Calculations on a substitutional Fe impurity at the In site in bixbyite diindium trioxide (No. 206) (S6-symmetric In site, charge +2, 3 unpaired electrons, no free-carrier scattering) with HSE06 (partly with r²SCAN force constants) + T-matrix and Boltzmann transport (remark: the same calculation in r2SCAN missed its lab check on dopants that give free carriers; the defect's scattering is probably a little low; leaves out scattering by the defect's spin or reorientation; the change in the bonds probably reaches beyond the atoms calculated) yield a defect concentration n_d that lowers κ_L by 10% at 300 K of 9.8e+19 cm⁻³.
Calculations on C on N's site next to a vacancy of N in Si2N2O (Cmc21) (charge +3, spin 1/2, about C1 symmetry, nucleus: Si with 1 O at 1.61 Å, 2 N at 1.71 to 1.72 Å and 1 C at 1.81 Å, 1.81 Å from the atom with the most spin) with hybrid DFT (HSE06) (remark: the isotropic part lacks core polarization) yield a ²⁹Si isotropic hyperfine coupling constant of 30.1 MHz and an anisotropic ²⁹Si hyperfine constant b (A∥ = a + 2b) of -0.96 MHz.
With DFT (r2SCAN), we obtain for a Zn atom (bonded to 3 O; to 4 O without the defect; 2.56 Å from the defect) at an O vacancy (charge 0; the missing O was bonded to 2 In and 1 Zn; nearest metals In at 1.7 Å, In at 2.0 Å, Zn at 2.6 Å, Ga at 3.4 Å and Ga at 3.7 Å) in InGaZnO4 (amorphous) (remark: not checked against measurements; a learned potential made the glass; with the core hole its sign may differ) an initial-state Zn 1s core-level shift (CLS) from the mean Zn binding energy in the defect-free film of 0.61 eV and a ΔE_B(Zn 1s, initial state) with respect to the same site in the defect-free cell of 1.02 eV.
With scalar-relativistic r²SCAN, we obtain for an isolated neutral Y–Pd atom pair (lowest electronic state found, classical scattering by the repulsive part of the potential, by centre-of-mass energy) (remark: not checked against measurements) a momentum-transfer cross section at 100 eV of 4.58 Å², a momentum-transfer cross section at 300 eV of 3.03 Å², a momentum-transfer cross section at 1000 eV of 1.76 Å² and a momentum-transfer cross section at 3000 eV of 0.928 Å².
Calculations on H at an interstitial site in amorphous In-Ga oxide (In:Ga = 2:1 at. ratio) (180-atom sample no. 1, Fermi level at the conduction band minimum, against ½H2) with HISS (remark: a learned potential made the glass; the activation energy is too high, to judge by measurements) yield an E_f + E_m (lowest formation energy, long-range migration barrier), q = +1 of 0.35 eV.
Calculations on the band of the rock of SiH2 bonded to C and Ge (mixed with the rock of CH3 bonded to Si; one mode per cell) at the reacting site after the step SiH3CH3(g) → SiH2CH3* + H* (at two bonded surface atoms (bare Ge and bare Ge)) on (110)-oriented germanium with hydrogen surface termination outside the reaction site (1.4 nm² cell) with rev-vdW-DF2 (remark: not checked against measurements; the product may have lower forms) yield an absolute IR intensity A per cell (E-field perpendicular to the surface) of 0.2 km/mol.
With RPBE//rev-vdW-DF2, we obtain for the surface reaction SiC(CH3)(NCH3)2(ads) → Me-amd(ads) + Si(ads) on Ru(10-11) (Me-amd: N,N'-dimethylacetamidinate) a barrier height from the adsorbed reactant to the transition state of 0.05 eV.
With DFT-PBEsol, we obtain for the Al vacancy on Al-terminated L10 TiAl(100) (ideal cut, lowest-energy termination) (remark: the same calculation in r2SCAN missed its lab check on pure metals' adatoms) a migration barrier along [010] of 0.87 eV, an effective diffusion barrier along [010], formation energy plus migration barrier, stoichiometric crystal at 300 °C of 1.86 eV, an E_m⊥, migration barrier perpendicular to the [010] direction of 1.84 eV and a Q_⊥ (E_f + E_m) for diffusion perpendicular to [010], stoichiometric crystal at 300 °C of 2.83 eV.
With rev-vdW-DF2//r²SCAN+rVV10, we obtain for the etch step (*O)3SiF + HF(g) + MeOH(g) → (*O)2SiF2 + *OH + CH3OH(g) (HF breaking the Si-O back bond, with MeOH as the proton's relay) on (101)-oriented α-cristobalite SiO2 with 4.9 single surface silanol groups per square nanometer (1.63 nm² cell) (remark: not checked against measurements; a better way to the gas may need less) a desorption energy E_des of the volatile product of 0.58 eV.
Calculations on F on N's site in theta-TaN (P-6m2) with DFT-PBEsol (remark: not checked against measurements) yield a relaxation volume ΔV_rel of 3.2 Å³, a formation energy sensitivity to equibiaxial tensile strain in the (001) plane, ∂E_form/∂ε of -46 meV/% and a strain derivative of the defect formation energy under uniaxial tension along [100] of -16 meV/%.
Calculations on a Ga atom (bonded to 4 O; 2.67 Å from the defect) at interstitial H (charge -1; as H on metal; nearest metals Zn at 1.6 Å, In at 2.1 Å, Ga at 2.7 Å, In at 2.8 Å and In at 3.3 Å) in a-In–Ga–Zn–O with cation ratio In:Ga:Zn = 2:2:1 with DFT (r2SCAN) (remark: such values missed their lab check; a learned potential made the glass; usually not the lowest form at this charge; includes a lasting rearrangement of the glass; the sign means little, as η is near 1) yield a C_Q (e²qQ/h) of ⁷¹Ga of -28.8 MHz and a η_Q of 0.92.
With r²SCAN on r²SCAN+rVV10 geometries, we obtain for a C atom (bonded to 2 H and 2 C) of gaseous ethylbenzene (PhEt) (isolated molecule) a ground-state partial charge on C from Bader analysis of 0.11 e and a final-state Bader charge of C, including the core-hole charge of -1.07 e.
Calculations on CH3CH(CH2)CH3 ligand detachment from Rh(CH3CH(CH2)CH3)F3* to give RhF3* and CH3CH(CH2)CH3* on the Al/Rh termination of RhAl(110) with harmonic transition-state theory on optB88-vdW//rev-vdW-DF2 (remark: the same calculation in rev-vdW-DF2 missed its lab check on barriers; an earlier saddle may be higher) yield a log10 k_fwd (s⁻¹) at 200 °C of -0.8, a log10 k_fwd (s⁻¹) at 300 °C of 1.8, a log10 k_fwd (s⁻¹) at 400 °C of 3.7 and a log10 of the reverse reaction rate per site in s⁻¹ at unit coverages and 300 °C of 13.1.
Calculations on a Ga atom (bonded to 4 O at 1.80 to 1.89 Å) in a-In–Ga–Zn–O with cation ratio In:Ga:Zn = 3:1:1 (defect-free, quenched sample 4) with r²SCAN with semicore states (remark: such values missed their lab check; a learned potential made the glass) yield a C_Q (e²qQ/h) of ⁷¹Ga of -26.6 MHz.
With HSE06-D3(BJ)//r²SCAN+rVV10, we obtain for the etch step PF3(g) → F (on 1 Si) + PF2 (on 1 Si) (PF3 breaking its P-F bond) on bare Si(100), with buckled dimers (p(2×2)) (1.18 nm² cell) (remark: not checked against measurements; a higher saddle may lie on the way; its electronic state is in doubt) a reverse barrier of 1.42 eV.
Calculations on the reaction Si-OH + HCl → Si-Cl + H2O of one molecule with one Si-OH bond in amorphous SiO2 network averaging 1/6 OH group per Si atom (model stoichiometry Si36O75H6) (at one 1.62 Å bond picked as typical, with the attacked Si bonded to 4 O, and the leaving O to 1 H and 1 Si at an angle of 114° to the bond) with PBE0-D3(BJ) on r²SCAN+rVV10 geometries (remark: the glass is a bond-switching model; the highest of 2 saddles) yield a calculated supercell bandgap at the Γ point in the transition state of 7.29 eV.
With RPBE + harmonic transition-state theory on rescaled rev-vdW-DF2 geometries and vibrations, we obtain for H penetration into Ir(111) (1.7 H atoms/nm², from its most stable site on the surface to that up to 2.15 Å deep, no tunneling) a decadic logarithm of the 200 °C rate coefficient in s⁻¹ of -4.5, a decadic logarithm of the 300 °C rate coefficient in s⁻¹ of -1.5 and a decadic logarithm of the 400 °C rate coefficient in s⁻¹ of 0.6.
With transition-state theory with Eckart tunneling on PBE0-D3(BJ)//ωB97X-D3(BJ), we obtain for the gas-phase reaction Si(CH3)3(OCH3) + Si(OOH)(OSiH3)3 → Si(CH3)3(OOSi(OSiH3)3) + CH3OH (second reactant: a molecular model of a hydroperoxide; surface modeled: silica) (remark: not checked against measurements) a log₁₀[k_∞(100 °C)/(cm³ molec⁻¹ s⁻¹)] of -30.0, a log₁₀[k_∞(200 °C)/(cm³ molec⁻¹ s⁻¹)] of -27.4, a log₁₀[k_∞(300 °C)/(cm³ molec⁻¹ s⁻¹)] of -25.7 and a log₁₀[k_∞(400 °C)/(cm³ molec⁻¹ s⁻¹)] of -24.5.
With r²SCAN+rVV10, we obtain for In(acac)3 adsorbed on hydroxylated wurtzite ZnO(0001), with 5.6 bridging OH per nm² (coverage 0.69 per nm², intact) (remark: partly dissociated, with a bond stretched by over 18%; the slab has an unscreened polarization field; a bond of the surface opens) a Q_Bader(adsorbate), net of -0.09 e and a ΔE_vac on adsorption of 0.57 eV.
Calculations on the Pd adatom on the Pd/Si-terminated (11-21) surface of Fe2P-type Pd2Si (top atoms shifted to the lowest form found in the cut's own cell) with DFT (r2SCAN) (remark: not checked against measurements; the crystal distorts easily, so it may depend on the cell; the path runs obliquely to this direction) yield a magnitude of the imaginary mode frequency at the saddle point for the hop along [11-2] of 0.8 THz.
With transition-state theory on ωB97M-V//PBE0-D3(BJ), we obtain for the gas-phase reaction Nb(NMe2)5 + H2 → NbH(NMe2)4 + HNMe2 (remark: not checked against measurements) a log10(k′/s⁻¹), with k′ the pseudo-first-order rate constant at 100 Pa co-reactant and 200 °C of -6.9, a log10(k′/s⁻¹), with k′ the pseudo-first-order rate constant at 100 Pa co-reactant and 300 °C of -5.0 and a log10(k′/s⁻¹), with k′ the pseudo-first-order rate constant at 100 Pa co-reactant and 400 °C of -3.7.
Calculations on an isolated neutral Na–I atom pair (lowest electronic state found, relative to the separate atoms) with scalar-relativistic CCSD(T) (remark: not checked against measurements) yield an interaction energy at a separation of 0.6 Å of 657.8 eV, an interaction energy at a separation of 0.7 Å of 410.8 eV, an interaction energy at a separation of 0.8 Å of 256.3 eV, an interaction energy at a separation of 0.9 Å of 159.0 eV, an interaction energy at a separation of 1 Å of 100.3 eV and an interaction energy at a separation of 1.1 Å of 65.13 eV.
With optB88-vdW//rev-vdW-DF2, we obtain for the (10-11) surface of WAl5 (P6322) (outer planes as cut: Al/Al/Al/Al at depths of 0.0/0.3/0.6/1.0 Å, number 2 by rising energy of 3 such terminations, which differ deeper down) (remark: not checked against measurements) a surface energy per unit area (at mid-range chemical potentials) of 1.44 J/m^2.
Calculations on CH3C(CH2)CH2* decomposition to tmm* and H* over Cu(111) (tmm: trimethylenemethane) with rev-vdW-DF2 (remark: not checked against measurements) yield an energy of reaction with all species adsorbed separately of 0.38 eV.